Compound, System, Functional, Remark, Result
the reaction BBB* → B2* + B* on Co/Si-terminated CoSi(100), -, optB88-vdW//rev-vdW-DF2, not checked against measurements; the surface itself rearranges; an adsorbed atom has sunk below the surface, reaction energy (each species adsorbed separately) 0.24 eV
F on O's site in amorphous In-Zn oxide (In:Zn = 1:1), "at an O site originally bonded to Zn at 1.86 Å, Zn at 1.88 Å, In at 2.07 Å", DFT (r2SCAN), a learned potential made the glass; not checked against measurements; one site in one model, "reaction energy of filling the O vacancy (negative if favourable) (from ½F2, charge 0 when empty and +1 when filled, Fermi level at the conduction band minimum) -4.40 eV; reaction energy of filling the O vacancy (negative if favourable) (from ½F2, charge +2 when empty and +1 when filled, Fermi level at the conduction band minimum) -4.79 eV"